Simulation summary

According to r²SCAN, the (100) surface of Ta3B2 in P4/mbm has a surface energy per unit area of 3.55 J m⁻².

According to r2SCAN+rVV10, AgLiSiF6 (11-24) in P-31c has a surface energy per unit area of 0.48 J m⁻².

According to r²SCAN, the (10-13) surface of GaHf4N3 in P63/mmc has a surface energy per unit area of 2.01 J m⁻².

At the r2SCAN+rVV10 level, RhNiAs6 (100) in C2/m (non-spin-polarized) shows a surface energy per unit area of 0.98 J m⁻².